Calculated properties

| Compound | Case | Functional | Remark | Calculated mean position of the lowest impurity band in the minority spin channel within the gap above E_VBM [eV] | Calculated lower edge of the lowest minority-spin in-gap impurity band relative to the VBM [eV] | Calculated E_IB,top − E_VBM for the lowest minority-spin in-gap impurity band [eV] | Filling of the lowest minority-spin dopant-induced band in the energy gap [%] | Fraction on Se of the lowest minority-spin impurity band in the gap [%] | Share of the lowest minority-spin intragap impurity band carried by the host atoms adjacent to the Se dopant [%] |
|---|---|---|---|---|---|---|---|---|---|
| monoclinic β polymorph of Ga2O3 (C2/m) with Ga-site Se doping (site fraction 4.17%, dopant density 1.6×10²¹/cm³) | periodically repeated neutral dopants, site with 4 O neighbors and point symmetry m, r2SCAN lattice constants of the pristine host, no SOC | HSE06 on r2SCAN geometries | not checked against measurements; another form is close in energy, and other methods may prefer it | 1.23 | 0.92 | 1.33 | 100 | 17 | 66 |